r2SCAN predicts that Ga2 Pd8 Zr1 in C2/m, #12 has an energy of formation of -0.60 eV/atom.

r2SCAN predicts that Ba3RhIn3 in C2/m has a states at the Fermi level per eV per atom of its element (Ba 5d) of 0.43, a states at the Fermi level per eV per atom of its element (Rh 4d) of 0.49, a states at the Fermi level per eV per atom of its element (In 5s) of 0.038 and a states at the Fermi level per eV per atom of its element (In 5p) of 0.61.

r2SCAN gives Ge1 Ir2 Na2 S6 in C2/m, #12 an electron density of states mass of 2.6 m_e, an effective density of conduction states at 300 K of 1.1e+20 per cm³, a distance to the next conduction band of 0.46 eV, a hole mass of 2.5 m_e, a hole density of states mass of 4.6 m_e and an effective density of valence states at 300 K of 2.5e+20 per cm³.

r²SCAN+U gives hexagonal perovskite BaNiO3 a bulk modulus of 99 GPa.

r²SCAN+rVV10 gives Br2 Cl2 Zr1 in P2/c, #13 a distance to the next valence band of 0.00 eV.

r2SCAN predicts that Al1 Lu1 Rh1 in Pnma, #62 has an absorption of a small sphere in water (400 to 700 nm) of 16 μm²/μm³ and an absorption of a small sphere in water (700 to 1350 nm) of 4.7 μm²/μm³.

r²SCAN shifted to the HSE06 gap gives As1 Cs1 O8 P2 in R-3, #148 a refractive index at long wavelengths of 1.64, an electronic permittivity of 2.68, a refractive index at 589 nm of 1.65, a birefringence at long wavelengths of 0.036, a birefringence at 589 nm of 0.041 and a Abbe number of 56.

r2SCAN predicts that La2IrAl3 in R-3m has a states at the Fermi level of 0.37 per eV per atom.

r²SCAN+rVV10 gives Br12 C1 Zr6 in R-3, #148 a volume of 26.1 Å³/atom.

r2SCAN predicts that Cu3 La1 Zn1 in I4mm, #107 has a volume of 17.6 Å³/atom.

HSE06 gives Br1 Ca2 Sb1 in C2/c, #15 a computed band gap of 1.66 eV.

r2SCAN gives Ir2Ga in Cmc21 an electrons per atom (filled shells, Ir 5d) of 7.9, a band centre from the Fermi level (filled shells, Ir 5d) of -3.44 eV, an electrons per atom (filled shells, Ga 4s) of 1.0, a band centre from the Fermi level (filled shells, Ga 4s) of -8.14 eV, an electrons per atom (filled shells, Ga 4p) of 2.2 and a band centre from the Fermi level (filled shells, Ga 4p) of -5.04 eV.

r2SCAN predicts that F6 K1 Li1 Sn1 in P-31c, #163 has a nearest neighbours (Sn–F) of 1.98 Å, a nearest neighbours (Li–F) of 2.04 Å and a nearest neighbours (K–F) of 2.66 Å.

r2SCAN gives Sc5 Zn6 Zr1 in Cmmm, #65 a field gradient Vzz (Zr) of 1.37 ×10²¹ V/m², a field gradient's asymmetry (Zr) of 0.61, a quadrupole coupling size (Zr) of 5.84 MHz and a highest NQR line (Zr) of 1.65 MHz.

r2SCAN predicts that La5 Mg1 Y2 in Fmm2, #42 has a computed band gap of 0.00 eV.

r2SCAN predicts that Ba1 F6 Sr2 in I4/mmm, #139 has a hole mass (in the ab plane) of 4.3 m_e and a hole mass (along c) of 12 m_e.

r²SCAN+rVV10 predicts that C8H15N3O2S in P-1, #2 has a field gradient Vzz (S) of 22.1 ×10²¹ V/m², a field gradient's asymmetry (S) of 0.80, a quadrupole coupling size (S) of 37.1 MHz and a highest NQR line (S) of 20.4 MHz.

r2SCAN gives CuAuGa2Se4 in I-4 a density of 6.42 g/cm³.

r2SCAN gives C2 Fe5 Mn5 Si2 in Cmcm, #63 a net moment of 1.31 μB/atom.

r²SCAN+SOC gives Cs1 F6 Rh1 Sr1 in Imma, #74 a valence spin splitting of 0.00 meV, a valence spin splitting coefficient α of 0.00 eV Å, a conduction spin splitting of 0.00 meV and a conduction spin splitting coefficient α of 0.00 eV Å.

r2SCAN predicts that Pd1 Pt1 Zn1 in Cm, #8 has a mean interband ε2 from 800 to 2500 nm of 38.

r2SCAN gives YGaGe in I41md a unscreened plasma energy of free electrons of 2.83 eV, a lowest plasmon of 15.06 eV, a plasmonic quality −ε1/ε2 at 633 nm of 0.07, a sunlight absorbed by an opaque piece of 43 %, a daylight through a 10 nm film of 25 % and a width of hyperbolic range of 0.00 eV.

r²SCAN+rVV10 gives C12H12CuN12 in C2/c a volume of 9.6 Å³/atom.

r2SCAN gives Ga1 La8 Zn2 in C2/m, #12 a reflectance (450 nm) of 68 %, a reflectance (550 nm) of 67 %, a reflectance (633 nm) of 67 % and a reflectance (650 nm) of 67 %.

r2SCAN gives Y2Zn5Sn in Cmcm a resistivity times mean free path along worst axis of 63.0 ×10⁻¹⁶ Ω m².

r2SCAN gives Er2 O2 Se1 in P-3m1, #164 (remark: 4f levels left out) an energy above hull of 0.0 meV/atom and a density of 8.90 g/cm³.

r²SCAN+rVV10 gives BiSb3Te6 in P21/m a distance to the next valence band of 0.24 eV.

r2SCAN predicts that Y2WCrSi2C in Cm has an elastic constant (C11) of 260 GPa, an elastic constant (C12) of 91.1 GPa, an elastic constant (C13) of 66.2 GPa, an elastic constant (C22) of 198 GPa, an elastic constant (C23) of 93.8 GPa and an elastic constant (C33) of 247 GPa.

r²SCAN+U gives F7 In3 Np1 in Cm, #8 a sizes of spin moments (with spin-orbit coupling, Np) of 2.45 μB and a net spin moment (with spin-orbit coupling) of 2.87 μB per formula unit.

r²SCAN+U gives Cr1 Gd2 Mg1 O6 in P-1, #2 a distance to the next valence band of its spin of 0.03 eV.

r2SCAN predicts that Ca2 Ge3 Zn5 in P-4m2, #115 has a resistivity times mean free path along worst axis of 42.5 ×10⁻¹⁶ Ω m².

r2SCAN gives Np3 P4 in I-43d, #220 an other spins edge below the valence band top of 0.03 eV and an other spins edge above the conduction band bottom of 0.35 eV.